DFT results

(001) PuSb surface (#225), 12.3 Å slab | optPBE-vdW | density of states N(E) averaged over approximately EF ± 0.2 eV 3.975 states/eV per atom | spin polarization near EF 97.12 % | largest local magnetic moment (spin contribution) 5.123 μB